Calculated properties

Calculations on orthorhombic LaGdSb4 [Cmc2_1] with r²SCAN yield a crystal density of 7.28 g/cm^3, a formation energy with respect to competing phases of 26 meV per atom, an E_coh of 3.97 eV/atom and a DOS(EF) of 0.25 per eV per atom. With HSE, we obtain for beta-Ca3N2 a formation energy of -0.7 eV/atom. In experiments on Ca3N2 (Ia-3), the formation enthalpy is -436.4 kJ/mol (298 K). Calculations on orthorhombic Bi2MoO5I2 [Amm2] with r²SCAN+rVV10 yield a magnetic moment of 0.0 μB per atom. Calculations on tetragonal CeCo2Be2 [I4/mmm] with GGA-PBE yield a crystal density of 6.90 g/cm^3, a formation energy with respect to competing phases of 149 meV per atom, an E_coh of 4.48 eV/atom and a DOS(EF) of 0.97 per eV per atom.